| Compound | Symmetry | Method | Remark | Total magnetic moment per atom [μB/atom] |
|---|---|---|---|---|
| Y9C | R-3m, No. 166 | r2SCAN | the magnetic order is undecided | 0.35 |
| NaSrSb | P-62m | r²SCAN+rVV10 | - | 0.00 |
| Heusler SnMnRu2 | - | r2SCAN | - | 0.00 |
| MgCuYO3 | R3m, No. 160 | r2SCAN | - | 0.00 |
| La3O4 | P-3m1 | r2SCAN | - | 0.01 |
| MgLiH3 | R3c, No. 161 | r2SCAN | - | 0.00 |
| TiPdO2 | R-3m, No. 166 | r²SCAN+U | - | 0.00 |
| Ni3W2B | P6_3/mmc, No. 194 | r2SCAN | the magnetic order is undecided | 0.25 |
| silver(I) selenate | Fd-3m, No. 227 | r2SCAN | - | 0.00 |
| PtMg2As | P6_3/mmc, No. 194 | r2SCAN | - | 0.00 |
| IrNi2Cr | P4_2/mmc, No. 131 | r2SCAN | - | 0.35 |
| Rh2SrSe4 | R-3m, No. 166 | r2SCAN | - | 0.00 |